Simulation summary

a-InGaZnO4 (cooling rate 270 K/ps), O atom (bonded to 2 In, 1 Ga and 1 Zn; 3.01 Å from the defect) at an O vacancy (charge 0; the missing O was bonded to 2 In and 1 Ga; nearest metals In at 1.7 Å, In at 2.1 Å, Ga at 2.4 Å, Ga at 3.1 Å and Ga at 3.4 Å) | HSE06 on r2SCAN geometries (remark: such values missed their lab check; a learned potential made the glass; the structure isn't a minimum in HSE06) | ¹⁷O quadrupole coupling constant (C_Q) -1.57 MHz
aluminum-doped monoclinic HfO2 (P21/c) with a dopant cation fraction of 6.25%, compensating oxygen vacancies at a site fraction of 1.56% and the dopants filling neighboring cation planes one by one along the polar phase's c direction, fully relaxed Hf30Al2O63 supercell | r²SCAN (remark: not checked against measurements) | shortest axis of the pseudocubic unit cell 5.104 Å | middle pseudocubic lattice parameter 5.150 Å | longest pseudocubic lattice constant 5.298 Å
the gas-phase reaction Ru(PhEt)(C4H6) → Ru(C4H6) + PhEt, C4H6: butadiene, PhEt: ethylbenzene | a collision-limit estimate on ωB97M-V//PBE0-D3(BJ) (remark: not checked against measurements; unsure, as CCSD(T) disagrees) | upper bound on log10(k∞/s⁻¹) at 200 °C -13.1 | upper bound on log10(k∞/s⁻¹) at 300 °C -7.4 | upper bound on log10(k∞/s⁻¹) at 400 °C -3.3
Al2O3 (amorphous, 7.2 surface OH per nm²), C atom (bonded to 3 H and N) of intact adsorbed MeNH2, adsorption density 0.90 nm⁻² | HSE06 ΔSCF on r2SCAN+rVV10 geometries (remark: not checked against measurements; one small patch, and a learned potential made the glass; the surface is metastable, as it has a lower form) | core-level C 1s binding-energy shift (relative to C bonded to 3 H and N in gaseous MeNH2) 0.22 eV
the gas-phase ion-pair formation e⁻ + BCl2(NHtBu) → BCl(NHtBu)⁺ + Cl⁻ + e⁻ | B2GP-PLYP-D3(BJ)//ωB97X-D3(BJ) (remark: not checked against measurements) | thermochemical threshold at 0 K 7.74 eV
Al2O3 on In-terminated InAs(001), Al atom (bonded to 4 O at 1.75 to 1.77 Å; 1.9 Å into the amorphous Al2O3 from the interface) in a stack | HSE (remark: one small model of the interface) | net charge on Al from ground-state IAO population analysis 1.32 e
Al2Cu (I4/mcm), V_Al–O complex, nearest neighbors of O: 3 Al | r²SCAN | closest O-Al contact 1.81 Å | O distance to the closest unrelaxed Al site (occupied sites only) 1.69 Å | distance from O to the nearest Al vacancy 2.0 Å
quartz (O2Si) (P3_221), silicon-site aluminum (Al_Si), total magnetization (μB): 1 for q = 0, 0 for q = -1 | HSE (remark: such values missed their lab check) | emission FWHM at 0 K for electron capture in charge state 0 0.71 eV
H-covered Ru(0001) (θ = 1 ML, fcc sites), C atom (in C4HF6; bonded to 3 F and C) of reacted hexafluorobutadiene (turned into C4HF6 (with H from the slab, on Ru)), adsorption density 0.99 nm⁻² | RPBE ΔSCF on r2SCAN+rVV10 geometries (remark: its lab check passed, but had no case like this; other products may be lower) | C 1s core-level binding energy relative to E_F (calibrated against one experimental peak) 290.99 eV
gas-phase dissociation C2H3F → CH2=CF + H, parent molecule: fluoroethylene | ωB97M-V//ωB97X-D3(BJ) (remark: not checked against measurements) | bond dissociation energy at 0 K 4.80 eV
B3C2Nb4 (Cmcm), DFT-r2SCAN optimised structure, c_0 < a_0 < b_0 | r2SCAN+SOC + Boltzmann transport with a constant mean free path (remark: not checked against measurements) | orbital magnetoresistance with the field perpendicular to the current (three-axis average, field × mean free path = 100 T nm) 3.9 % | orbital magnetoresistance with the field perpendicular to the current (three-axis average, field × mean free path = 1000 T nm) 86 % | orbital LMR at B × MFP = 100 T nm (mean of three axes) 1.8 % | orbital LMR at B × MFP = 1000 T nm (mean of three axes) 21 %
a-SiO2-coated a-InGaZnO4 (model structure 2), Zn atom (bonded to 5 O at 2.03 to 2.21 Å; 6.7 Å into the amorphous InGaZnO4 from the interface) in a stack | HSE (remark: one small model of the interface) | net charge on Zn from ground-state IAO population analysis 1.52 e
polar orthorhombic (Pca21) ZrO2 with Al on 6.25% of the cation sites and compensating vacancies on 1.56% of the O sites, (111) film at +1% biaxial strain, one quasi-random Zr30Al2O63 cell | GGA-PBEsol (remark: not checked against measurements) | ε_r^S (static, mean) 30.3 | through-thickness static dielectric constant at fixed strain 32.7 | mean electronic dielectric constant 5.38 | low-frequency dielectric constant along [100], the long axis, at constant strain 22.7 | ε_b at fixed strain (static) 31.1 | static dielectric constant parallel to the polarization axis c at constant strain 37.1
α-quartz GeO2 (P3121), interstitial Na | DD-RSH-CAM | d_NN(Na–O) at q = +1 2.16 Å | d_NN(Na–O) at q = 0 2.16 Å
bare CoSi2(111) slab whose topmost trilayer is Si–Co–Si, O atom (bonded to C; O-C 1.18 Å) of intact adsorbed CoCp(CO)2, adsorption density 0.91 nm⁻² | r2SCAN ΔSCF on r2SCAN+rVV10 geometries (remark: its lab check passed, but had no case like this; partly dissociated, with a bond stretched by over 18%) | O 1s core-level binding energy relative to E_F (calibrated against one experimental peak) 531.14 eV
Cl_O defect in a-Ga-Zn-O (Ga/Zn = 1/1), at an O site with original bond lengths of 1.83 and 1.88 Å (Ga–O) and 1.99 Å (Zn–O) | r²SCAN (remark: a learned potential made the glass; not checked against measurements; one site in one model; includes a lasting rearrangement of the glass) | transition level ε(1+/1-) measured down from the CBM -0.30 eV
O + Zr system (two neutral atoms in free space), lowest state found, referenced to the free atoms | scalar-relativistic LDA (remark: not checked against measurements) | interaction energy at a separation of 1 Å 33.69 eV | interaction energy at a separation of 1.1 Å 15.65 eV | interaction energy at a separation of 1.2 Å 4.798 eV | interaction energy at a separation of 1.3 Å -1.949 eV | interaction energy at a separation of 1.4 Å -6.090 eV | interaction energy at a separation of 1.5 Å -8.485 eV
IrAl (Pm-3m), randomly placed interstitial H atoms, 6.1 per 100 lattice sites, atoms at rest, averaged over directions | LDA + Kubo-Greenwood on PBEsol geometries (remark: not checked against measurements; over 15% unsure, as the sampled cells differ; the extrapolation to zero broadening is over 20% unsure; spin-orbit coupling, which is left out, would probably raise it; a cell changed shape, which a film might not allow; not fully relaxed) | residual resistivity ρ_0 31.6 micro-ohm cm | ρ_res/c (c = defect concentration) 5.2 μΩ cm per % of sites
the reaction CHCHCH* → CHCHC* + H* on N/Ti-terminated TiN(100) | rev-vdW-DF2 (remark: not checked against measurements) | ΔE_r (each adsorbed species calculated separately) 0.70 eV
the reaction AlH2(N(CH3)2)* → AlH(N(CH3)2)* + H* on Al/Ni-terminated NiAl(110) | optB88-vdW//rev-vdW-DF2 (remark: the same calculation in rev-vdW-DF2 missed its lab check) | forward activation barrier from the adsorbed reactant 0.17 eV | transition-state energy referenced to the vapor-phase reactant -2.18 eV
W (110), bare, reaction SiH3(NSi2H6) → SiH3* + NSi2H6*, 10 Pa gas pressure, 1.13 nm² cell | transition-state theory on rev-vdW-DF2//r2SCAN+rVV10 (remark: this method missed its lab check on sticking probabilities; with estimated vibrations) | log10(k/s⁻¹) from the adsorbed state at 250 °C 7.9
cubic O3SrTi, hydrogen interstitial defect (H_i) | HSE (remark: a lower state may be missing) | maximum stable charge state, q_max 1 e | lower limit of the stable charge states 0.00 e
tin silicate model compound Si(OH)3-OSn(OH)3 undergoing Si–O cleavage by HF in aqueous medium, plus 3 explicit H2O, etchant conc. 1 M, proceeding associatively on a path other than the lowest found | r2SCAN-D4/SMD//B3LYP-D4 (remark: this method missed its lab check; the metal has fewer neighbors than in many solids, so may react far more easily than its film; the metal may hold too few waters; forms with a further bridge, which can be much lower, were left out) | maximum Gibbs energy rise from the reactants or any minimum to a later transition state at 25 °C 61.7 kJ/mol
conversion of adsorbed CH2C(O)CHCHCHCH and adsorbed oxygen into adsorbed CHCHCHCHC(CH)O and adsorbed OH on Ir(211) | optB88-vdW//rev-vdW-DF2 (remark: not checked against measurements) | ΔE_r (each adsorbed species calculated separately) 0.08 eV
Be + Sb system (two neutral atoms in free space), lowest-energy electronic solution found, head-on encounter, energy as E_CM | scalar-relativistic Hartree-Fock (remark: not checked against measurements) | internuclear separation at closest approach for E = 1000 eV 0.3723 Å | internuclear separation at closest approach for E = 3000 eV 0.232 Å
amorphous In-Ga-Zn-O (In:Ga:Zn = 10:1:1), O atom (neighbours Ga at 1.86 Å (which has 4 O), In at 2.15 Å (6 O), In at 2.20 Å (6 O), In at 2.32 Å (7 O)), quenched, defect-free, sample ID 1, 1 eV broadening applied, energy calibrant: measured ZnO peak | LAK with a full core hole on r2SCAN geometries (remark: not checked against measurements; a learned potential made the glass) | oxygen K-edge photoabsorption cross section at peak 1 of 2 0.98 Mb | σ_abs at O K-edge peak 2 of 2 1.07 Mb
the gas-phase reaction SnMe2(NMe2)2 → SnMe(NMe2)2 + Me | a collision-limit estimate on ωB97M-V//PBE0-D3(BJ) (remark: not checked against measurements) | upper bound on log10(k∞/s⁻¹) at 200 °C -12.0 | upper bound on log10(k∞/s⁻¹) at 300 °C -6.7 | upper bound on log10(k∞/s⁻¹) at 400 °C -2.9
Ir grown pseudomorphically on Cu(100) | GGA-PBEsol (remark: the same calculation in r2SCAN+rVV10 missed its lab check on wetting) | ΔE per atom for adding monolayer 1 from unstrained bulk metal (< 0 for wetting) 0.81 eV | per-atom energy of added monolayer 2 with the unstrained bulk metal as zero 0.41 eV | per-atom energy of added monolayer 3 with the unstrained bulk metal as zero 0.33 eV | Δγ for the first monolayer, bulk-metal reference 2.05 J/m² | monolayer binding energy per adatom, relative to atoms in vacuum, for the first ML (> 0 if bound) 7.56 eV | energy per film atom to move the first monolayer from on top of the substrate to just below its top layer -0.19 eV
amorphous In-Ga-Zn-O (In:Ga:Zn = 3:1:2), O atom (neighbours Zn at 1.90 Å (which has 4 O), In at 2.05 Å (5 O), In at 2.06 Å (6 O)), quenched, defect-free, sample ID 1, 1 eV broadening applied, energy calibrant: measured ZnO peak | r2SCAN with half a core hole (remark: not checked against measurements; a learned potential made the glass) | oxygen K-edge photoabsorption cross section at peak 1 of 5 1.03 Mb | σ_abs at O K-edge peak 2 of 5 0.75 Mb | photoabsorption cross-section σ at the 3rd of 5 O K-edge peaks 0.79 Mb | O K-edge absorption cross section at the 4th of 5 peaks 0.75 Mb | O K-edge absorption cross section at the 5th of 5 peaks 0.50 Mb
zb-AlN:Nd with Nd on 8.33% of cation sites, zero stress, one Al44Nd4N48 special quasirandom structure (SQS) | GGA-PBEsol (remark: not checked against measurements) | lattice parameter a 4.462 Å
H + Hf system (two neutral atoms in free space), lowest state found, referenced to the free atoms | scalar-relativistic MP2 (remark: not checked against measurements; lacks spin-orbit coupling, which matters here) | interaction energy at a separation of 1 Å 8.340 eV | interaction energy at a separation of 1.1 Å 4.373 eV | interaction energy at a separation of 1.2 Å 1.789 eV | interaction energy at a separation of 1.3 Å 0.099 eV | interaction energy at a separation of 1.4 Å -0.993 eV
ordered Hf0.5Zr0.5O2 (Pc), hafnium-site germanium (Ge_Hf), polar orthorhombic phase, Hf and Zr in alternate (001) planes, charge -1, spin 1/2, about C1 symmetry, nucleus: O with 1 Hf at 2.09 Å, 2 Zr at 2.10 to 2.22 Å and 1 Ge at 2.39 Å, 2.39 Å from the atom with the most spin | r2SCAN on HSE06 geometries (remark: this charge is never the stable one) | e²qQ/h for ¹⁷O -0.96 MHz | spin density integrated over the atom's Voronoi cell 0.045 electrons